DFT results

TaMoN2 [P-6m2, No. 187]
functional: DFT (PBEsol)
elastic-constant Debye temperature T_D: 612.9 K

Sc6InN7 [R-3m], -2% uniaxial strain along [11-20]
functional: MACE-MPA-0 (machine-learned potential)
atomic volume: 11.6 Å3/atom

Au2PdPbO4 [I-4m2, No. 119]
functional: SevenNet-0 (machine-learned potential)
atomic volume: 14.7 Å3/atom

CrFeTe2 [P-3m1, No. 164]
functional: DFT (PBE)
total magnetic moment per atom: 1.01 μB per atom

hexagonal MoTe2, (0001) biaxial strain, ε_∥ = +4.5%, ε_⊥ = 0
functional: rev-vdW-DF2
lowest optical phonon frequency at Γ (imaginary shown as negative): 20.03 cm-1

Zn3SSeTe [P3m1, No. 156]
functional: SevenNet-0 (machine-learned potential)
remark: without LO-TO splitting
highest-frequency Γ mode without LO–TO splitting: 198 cm-1

PtCoO2 delafossite
functional: DFT (PBEsol)
atomic volume: 10.1 Å3/atom

AlB3N4 [Pm, No. 6]
functional: PBE0@PBE
theoretical E_g: 4.92 eV